First-principles data

According to r2SCAN+D4, monoclinic Bi5SbTe2S7 (space group Cm) (remark: doubtful: it includes the strain energy of another functional's geometry) has a Bi5SbTe9–Bi5SbS9 mixing energy (Cm endmembers as reference) of -7.417 meV per atom.